ZrFe4Pd (F-43m) by r²SCAN (remark: without LO-TO splitting) => highest Γ-point phonon frequency 357 cm⁻¹
actinium oxide (#164), pressure: 8 GPa by GGA-PBEsol (remark: without LO-TO splitting) => highest Γ-point phonon frequency 436 cm⁻¹
cubic sodium antimonide, +1% [001] uniaxial strain by GGA-PBEsol (remark: without LO-TO splitting) => highest Γ-point phonon frequency 168 cm⁻¹
Sr₂CdO₃ (#44), +1.6% (001) biaxial strain by SevenNet-l3i5 (machine-learned potential) (remark: without LO-TO splitting) => highest Γ-point phonon frequency 415 cm⁻¹
HgZn4Te5 (I-4m2), +1.2% shear strain between [100] and [001] by PET-OMat-S (machine-learned potential) (remark: without LO-TO splitting) => highest Γ-point phonon frequency 185 cm⁻¹
ordered Si₀.₅Sn₀.₅ (#38) by PET-OMat-S (machine-learned potential) (remark: without LO-TO splitting) => highest Γ-point phonon frequency 372 cm⁻¹
rubidium hydride (#194) by AM05 (remark: without LO-TO splitting) => highest Γ-point phonon frequency 736 cm⁻¹
Cd2SeTe (P3m1) by PBE0+SOC (remark: without LO-TO splitting) => highest Γ-point phonon frequency 173 cm⁻¹
Zr₆HfAl (#187), lattice fixed to that of Ti₆HfAl by r²SCAN (remark: without LO-TO splitting) => highest Γ-point phonon frequency 356 cm⁻¹
CaMgLa₂ (#225) by MACE-MPA-0 (machine-learned potential) (remark: without LO-TO splitting) => highest Γ-point phonon frequency 175 cm⁻¹
AlRh₆Si₄ (#187) by GGA-PBEsol (remark: without LO-TO splitting) => highest Γ-point phonon frequency 456 cm⁻¹
HOF (#19), pressure: 3 GPa by HSE06+D3 (remark: without LO-TO splitting) => highest Γ-point phonon frequency 3433 cm⁻¹